Calculated properties

| compound | symmetry | case | observed | theory | result |
|---|---|---|---|---|---|
| S₅TaV | I4mm, No. 107 | - | - | r2SCAN | N(E) within ~0.2 eV of EF 0.541 states/eV per atom |
| LaRuSi | P4/nmm, No. 129 | biaxially strained by -4.5% in the (001) plane | - | PBE | N(E) within ~0.2 eV of EF 0.870 states/eV per atom; strain energy 55.09 meV atom⁻¹; mean biaxial stress (tension positive) -7.755 GPa |
| Ti2Mo2CN | I-4m2 | at 12 GPa | - | MS2 | N(E) within ~0.2 eV of EF 0.759 states/eV per atom |
| HfZr | P-6m2, No. 187 | - | - | r2SCAN | N(E) within ~0.2 eV of EF 0.743 states/eV per atom; Fermi velocity averaged over the Fermi surface 3.873 10⁵ m/s |
| Ge₂MoNbSi₂ | F222, No. 22 | - | - | LDA | N(E) within ~0.2 eV of EF 0.470 states/eV per atom |
| Co₂Pt₃Rh | P4/mmm, No. 123 | uniaxial strain ∥ [100]: -0.5% | - | PBE | N(E) within ~0.2 eV of EF 1.327 states/eV per atom; spin polarisation near the Fermi level -17.50 %; largest local magnetic moment (spin contribution) 1.973 Bohr magnetons; strain energy 0.310 meV atom⁻¹; uniaxial stress (tension positive) -1.682 GPa |
| C₂WZr | P-6m2, No. 187 | +2.4% (0001) biaxial strain, out-of-plane dimension fixed | - | PBE | N(E) within ~0.2 eV of EF 0.652 states/eV per atom; Fermi velocity averaged over the Fermi surface 2.909 10⁵ m/s |
| GeSiV | Fdd2, No. 43 | uniaxial strain ∥ [100]: -0.75% | - | PBEsol | N(E) within ~0.2 eV of EF 0.592 states/eV per atom; strain energy 0.728 meV atom⁻¹; uniaxial stress (tension positive) -2.322 GPa |
| rock-salt lutetium monobismuthide | - | +1.6% [111] uniaxial strain, lateral dimensions fixed | - | PBEsol | N(E) within ~0.2 eV of EF 0.152 states/eV per atom; Fermi velocity averaged over the Fermi surface 7.456 10⁵ m/s; strain energy 1.873 meV atom⁻¹; uniaxial stress (tension positive) 1.437 GPa |
| Nb₂S₃Se | P3m1, No. 156 | - | - | LDA | N(E) within ~0.2 eV of EF 0.897 states/eV per atom |
| SrAl2Ge2 | P-3m1 | - | - | PW91 | N(E) within ~0.2 eV of EF 0.112 states/eV per atom |
| Ni (nickel) | Fm-3m, No. 225 | - | ordered moment = 0.6 μB (fcc, for Ni, 0 K, neutron diffraction) | RPBE | N(E) within ~0.2 eV of EF 1.547 states/eV per atom; Fermi velocity averaged over the Fermi surface 3.016 10⁵ m/s; spin polarisation near the Fermi level -78.42 %; largest local magnetic moment (spin contribution) 0.641 Bohr magnetons |
| HfSnTe4 | - | sheet | - | PBE | N(E) within ~0.2 eV of EF 0.328 states/eV per atom |
| CsCl-type ruthenium monoaluminide | - | uniaxial strain ∥ [110]: +2.4% | - | BLYP | N(E) within ~0.2 eV of EF 0.850 states/eV per atom; Fermi velocity averaged over the Fermi surface 5.174 10⁵ m/s; strain energy 5.809 meV atom⁻¹; uniaxial stress (tension positive) 5.491 GPa |
| GaB3As4 | R3m | - | - | PBE | N(E) within ~0.2 eV of EF 0.054 states/eV per atom |
| PbCdS2 | P4/mmm | - | - | LDA (VWN) | N(E) within ~0.2 eV of EF 0.147 states/eV per atom |
| Cu₂NiZn | P4/mmm, No. 123 | biaxially strained by +1% in the (001) plane | - | r2SCAN | N(E) within ~0.2 eV of EF 0.269 states/eV per atom; Fermi velocity averaged over the Fermi surface 6.711 10⁵ m/s; strain energy 1.363 meV atom⁻¹; mean biaxial stress (tension positive) 1.839 GPa |
| Au₂HgInSn | P-6m2, No. 187 | - | - | SCAN | N(E) within ~0.2 eV of EF 0.335 states/eV per atom |
| Ba2TiTaO6 | P4/mmm | +1.12% shear strain between [100] and [001] | - | LDA | N(E) within ~0.2 eV of EF 0.229 states/eV per atom |
| MnPt3 | Pm-3m | on the lattice of MnNi3 | unstrained MnPt3 (Cu3Au type, Pm-3m): ordered moment = 3.6 μB (for Mn, 77 K, neutron diffraction and magnetization) | PBE | N(E) within ~0.2 eV of EF 0.792 states/eV per atom; Fermi velocity averaged over the Fermi surface 4.324 10⁵ m/s; spin polarisation near the Fermi level 44.69 %; largest local magnetic moment (spin contribution) 3.063 Bohr magnetons |
| Sc2Te2Se | I-4m2 | - | - | PBE | N(E) within ~0.2 eV of EF 0.251 states/eV per atom |
| C₃PbSi₃Sn | P3m1, No. 156 | same cell size and shape as GeSi₃C₃Sn | - | r²SCAN+rVV10 | N(E) within ~0.2 eV of EF 0.371 states/eV per atom |
| HfS₄Sn | P-4m2, No. 115 | P = 6 GPa | - | PBEsol | N(E) within ~0.2 eV of EF 0.102 states/eV per atom |
| rutile-type ruthenia | - | +1% [001] uniaxial strain, lateral dimensions fixed | - | optB88-vdW | N(E) within ~0.2 eV of EF 0.547 states/eV per atom; strain energy 1.666 meV atom⁻¹; uniaxial stress (tension positive) 5.067 GPa |